r2SCAN meta-GGA run on Be2MnTi2 (space group Fdd2, No. 43) finished: heat of formation = -0.09 eV/atom